rev-vdW-DF2 predicts that the band of the Si-O stretch of OH bonded to Si (mixed with the bend of OH bonded to Si; motion of the slab's own bonds; the higher in wavenumber of 2 such; one mode per cell) at the reacting site before the step O-SiMe3* + ZrCp(NMe2)3 → O-Zr(C5H5)(NMe2)2* + SiMe3(NMe2) (earlier: SiMe3(NMe2) binds at O-H and loses NMe2 as HNMe2) on α-cristobalite SiO2(101) with 4.9 single silanols per nm² (1.6 nm² cell) (remark: not checked against measurements) has an infrared intensity (per cell, field normal to the surface) of 0.5 km/mol.